silver chromium diselenide (R-3m, no. 166); r²SCAN shifted to the HSE06 gap; refractive index at 589 nm (across c) 3.63; refractive index at 589 nm (along c) 4.05
Hf4C2TeSe (P-6m2, no. 187); r²SCAN; absorption of a small sphere in water (400 to 700 nm) 19 μm²/μm³; absorption of a small sphere in water (700 to 1350 nm) 5.6 μm²/μm³
NiLaSi3 (I4mm, no. 107); r²SCAN; mean interband ε2 from 800 to 2500 nm 34
Ag3Cu2La2 (C2/m, no. 12); r²SCAN; absorption of a small sphere in water (400 to 700 nm) 22 μm²/μm³; absorption of a small sphere in water (700 to 1350 nm) 5.4 μm²/μm³
Cr2SrO4 (P21/m, no. 11); r²SCAN+U; distance to the next valence band of its spin 0.06 eV
Ga2Ag6Y (P4/mmm, no. 123); r²SCAN; states at the Fermi level per eV per atom of its element (Y 4d) 0.95; states at the Fermi level per eV per atom of its element (Ag 4d) 0.056; states at the Fermi level per eV per atom of its element (Ga 4s) 0.061; states at the Fermi level per eV per atom of its element (Ga 4p) 0.54
GaAu2AgSc4 (R-3m, no. 166); r²SCAN; elastic constant (C11) 167 GPa; elastic constant (C12) 75.2 GPa; elastic constant (C13) 64.5 GPa; elastic constant (C33) 172 GPa; elastic constant (C44) 31.3 GPa; elastic constant (C14) -15.2 GPa
GaZnScGe (Pmmm, no. 47); r²SCAN; states at the Fermi level per eV per atom of its element (Sc 3d) 0.62; states at the Fermi level per eV per atom of its element (Zn 3d) 0.013; states at the Fermi level per eV per atom of its element (Ga 4s) 0.074; states at the Fermi level per eV per atom of its element (Ga 4p) 0.36; states at the Fermi level per eV per atom of its element (Ge 4s) 0.079; states at the Fermi level per eV per atom of its element (Ge 4p) 0.25
ZrEuF7 (P21, no. 4); r²SCAN; electron mass (along b) 23 m_e
In3ZnAg (P21/m, no. 11); r²SCAN; interband ε2 (3 eV) 6.2; interband ε2 (5 eV) 1.7
IrNa2K3O6 (C2/m, no. 12); r²SCAN; site moments (Ir) 0.80 μB
RbK2YF6 (P21/c); HSE; theoretical least direct gap 8.58 eV; theoretical band gap with spin-orbit coupling 8.47 eV